rev-vdW-DF2 gives AlH3(N(CH3)3) adsorbed on Al-terminated Al3Ta(110) precovered with 7.2 CH3 per nm² (surface cell area 1.4 nm²) (remark: an adsorbed state may be short-lived; the layer has a lower arrangement that the search missed) a shortest Al_ads–Al_surf distance of 2.78 Å, a d(Al_ads–Ta_surf), shortest of 2.84 Å, a d(H_ads–Ta_surf), shortest of 1.93 Å, a d(H_ads–Al_surf), shortest of 1.88 Å, an intramolecular Al–N bond length of the adsorbed species of 2.24 Å and an intramolecular C–N bond length of the adsorbed species of 1.49 Å.

rev-vdW-DF2 predicts that AlH2(iPr-amd) adsorbed on Al-terminated Ni2Al3(10-11) (iPr-amd: N,N'-diisopropylacetamidinate) has a shortest Al_ads–Al_surf distance of 2.90 Å, a d(C_ads–Al_surf), shortest of 2.08 Å, a d(N_ads–Al_surf), shortest of 2.04 Å, a d(H_ads–Al_surf), shortest of 1.76 Å, an intramolecular Al–C bond length of the adsorbed species of 2.44 Å and a length of the longest C-C bond within the adsorbed species of 1.53 Å.

rev-vdW-DF2 predicts that Al(CH3)3 adsorbed on Al-terminated RuAl(100) precovered with 2.5 Me-amd per nm² (1.61 nm² cell, Me-amd: N,N'-dimethylacetamidinate) has a shortest Al_ads–Al_surf distance of 2.60 Å, a d(Al_ads–Ru_surf), shortest of 2.63 Å, a d(C_ads–Al_surf), shortest of 2.30 Å and a largest Al-C bond length inside the adsorbate of 2.13 Å.

rev-vdW-DF2 gives Al(CH3)2 adsorbed on Al/Rh-terminated RhAl(110) precovered with 15.8 Al per nm² (1.01 nm² cell) a shortest Al_ads–Al_surf distance of 2.64 Å, a d(C_ads–Al_surf), shortest of 2.25 Å, a largest Al-C bond length inside the adsorbate of 2.14 Å and a largest C-H bond length inside the adsorbate of 1.11 Å.